{"compound": "ZnTe", "space_group": "F-43m", "system": "As on Te's site, charge -1, no free-carrier scattering, 1e20 defects/cm³", "method": "HSE06 (partly with r2SCAN force constants) + T-matrix and Boltzmann transport", "remark": "the same calculation in r2SCAN missed its lab check on dopants that give free carriers; the defect's scattering is probably a little low", "mean phonon relaxation rate due to defect scattering at 0.5 THz [ns⁻¹]": 0.023, "mean phonon relaxation rate due to defect scattering at 1 THz [ns⁻¹]": 0.54, "mean phonon relaxation rate due to defect scattering at 1.5 THz [ns⁻¹]": 6.7, "mean phonon relaxation rate due to defect scattering at 2 THz [ns⁻¹]": 25}